Within optB88-vdW//rev-vdW-DF2, the elementary step BH2I* + * → BHI* + H* on Mo(321) (remark: not checked against measurements) is found to have a reaction energy (each species adsorbed separately) of 0.10 eV.

The reaction O-[C10H23Si]* + Ru(EtCp)2 → O-Ru(EtCp)* + [C10H23Si]EtCp (Ru(EtCp)2 = bis(ethylcyclopentadienyl)ruthenium) at a full inhibitor layer of (dimethylamino)dimethyl(octyl)silane (bound by SiMe2(nOct)(NMe2) + H* → SiC10H23* + C2H7N; 0.7 per nm²) on SiOCH, modeled as methylated amorphous SiO2 with 2.8 Si-CH3 and 1.4 OH per nm² (1.45 nm² cell) was studied in optB88-vdW//r2SCAN+rVV10 (remark: not checked against measurements; one patch of a glass that a learned potential made; the slab may have a lower form), where its reaction energy (from the separated reactants to the adsorbed products) equals 2.41 eV and its reaction energy (from the separated reactants to the separated products) equals 3.73 eV.

the elementary step CH3CHC* + * → CH2CHC* + H* on Ru(10-11) was studied in RPBE//rev-vdW-DF2 (remark: not checked against measurements), where its reaction energy (each species adsorbed separately) equals -0.16 eV.